Formula, Space group, Theory, Ba quadrupolar coupling constant C_Q (absolute value) [MHz], Ba NQR frequency ν_NQR (highest line) [MHz], EFG V_zz (Ta) [×10²¹ V/m²], Ta quadrupolar asymmetry parameter η_Q, Ta quadrupolar coupling constant C_Q (absolute value) [MHz], Ta NQR frequency ν_NQR (highest line) [MHz]
Na₂BaTa₂O₇, "I4/mmm, tetragonal", r2SCAN, 22.9, 11.4, -9.80, 0.00, 751, 161